DFT results

r²SCAN on HSE06 geometries run on 4H-SiC, interstitial tantalum (Ta_{i}), 4H stacking, Q = +2 e, electron spin 1/2, symmetry ≈ Cs finished: total net spin on carbon atoms = 0.41 electrons, total net spin on silicon atoms = 0.22 electrons, total net spin on tantalum atoms = 0.37 electrons